Calculated properties

compound & space group & system & functional & remark & result \\
\hline
BiTe & F-43m & - & HSE12 & doubtful & density of states within about 0.2 eV of the Fermi energy 0.721 states/eV per atom; avg. Fermi velocity v$_F$ 7.023 10⁵ m/s \\
tetragonal GaTi$_3$ & I4/mmm & (001)-plane biaxial strain: +2% & DFT-r2SCAN & - & density of states within about 0.2 eV of the Fermi energy 0.866 states/eV per atom; avg. Fermi velocity v$_F$ 2.539 10⁵ m/s; energy relative to the unstrained structure 7.500 meV per atom; mean in-plane stress σ$_∥$ (positive = tensile) 3.985 GPa \\
monoclinic ordered Cu$_2$In$_{0.5}$Al$_{0.5}$ & C2/m & - & DFT-r2SCAN & - & density of states within about 0.2 eV of the Fermi energy 0.211 states/eV per atom; polycrystalline shear modulus in the Voigt-Reuss-Hill approximation 50.42 GPa; VRH Young's modulus 133.9 GPa; Voigt-Reuss-Hill Poisson ratio ν$_{VRH}$ 0.328; longitudinal sound speed in the polycrystalline material 4.935 km s⁻¹; transverse sound velocity v$_t$ of the polycrystalline aggregate 2.495 km s⁻¹ \\
rhombohedral In$_2$AgAu$_2$Pt & R3m & external pressure of 3 GPa & DFT-PBEsol & - & density of states within about 0.2 eV of the Fermi energy 0.384 states/eV per atom \\
Sr2Mo2CP2 & C2/m & on the lattice of Sr2Mn2CP2 & DFT-PBEsol & - & density of states within about 0.2 eV of the Fermi energy 0.553 states/eV per atom \\
orthorhombic Pt$_4$Mg$_2$B & Cmmm & external pressure of 12 GPa & DFT (LDA) & - & density of states within about 0.2 eV of the Fermi energy 0.289 states/eV per atom \\
Mn6Ga2C & Fm-3m & - & DFT-r2SCAN & - & density of states within about 0.2 eV of the Fermi energy 0.605 states/eV per atom; spin polarisation near the Fermi level -59.52 %; maximum spin magnetic moment on a single atom 2.910 μB \\
tetragonal Al$_4$Au$_3$Ru & P4/mmm & - & LDA (VWN) & - & density of states within about 0.2 eV of the Fermi energy 0.410 states/eV per atom \\
monoclinic Nb$_2$PdSe$_6$ & C2/m & - & DFT (LDA) & - & density of states within about 0.2 eV of the Fermi energy 0.552 states/eV per atom \\
Zr2NiAs2 & P63/mmc & - & DFT-PBEsol & - & density of states within about 0.2 eV of the Fermi energy 0.187 states/eV per atom; polycrystalline shear modulus in the Voigt-Reuss-Hill approximation 76.45 GPa; VRH Young's modulus 196.3 GPa; single-crystal elastic constant C11 266.7 GPa; single-crystal elastic constant C12 121.9 GPa; single-crystal elastic constant C13 111.0 GPa \\
orthorhombic In$_2$AuNi$_2$Sn & Cmmm & - & DFT-r2SCAN & - & density of states within about 0.2 eV of the Fermi energy 0.484 states/eV per atom \\
TaPt2S4Te2 & C2/m & +1.5% biaxial strain in the (001) plane & DFT-PBEsol & - & density of states within about 0.2 eV of the Fermi energy 0.554 states/eV per atom; energy relative to the unstrained structure 3.797 meV per atom; mean in-plane stress σ$_∥$ (positive = tensile) 1.927 GPa \\
orthorhombic NiPt$_2$Mn$_3$Fe$_2$ & Pmm2 & - & DFT-r2SCAN & - & density of states within about 0.2 eV of the Fermi energy 0.904 states/eV per atom; spin polarisation near the Fermi level -26.22 %; maximum spin magnetic moment on a single atom 3.425 μB \\
URuGa5 & P4/mmm & +3.6% shear strain between [110] and [001] & v2-sregTM & not the ground state; doubtful: the run may have ended in a false, metastable or unconverged electronic or spin state & density of states within about 0.2 eV of the Fermi energy 0.655 states/eV per atom; spin polarisation near the Fermi level 15.95 %; maximum spin magnetic moment on a single atom 1.806 μB \\
rhombohedral BiTiCa$_2$O$_6$ & R3 & using the Ca$_2$SnBiO$_6$ cell parameters & MS2 & - & density of states within about 0.2 eV of the Fermi energy 0.374 states/eV per atom \\
tetragonal MoTa$_7$ & I4/mmm & (001)-plane biaxial strain: +1.5% & WC & - & density of states within about 0.2 eV of the Fermi energy 1.196 states/eV per atom \\